DFT results

Compound  Symmetry  System  Method  Mean nearest-neighbour (NN) spacing [Å]  Film thickness measured between the outermost atomic centers [Å]  Minimum interatomic distance [Å]
In4P2AsSb(11-20) surface  P3m1, #156  t_film = 10.7 Å  r2SCAN  2.594  9.809  2.484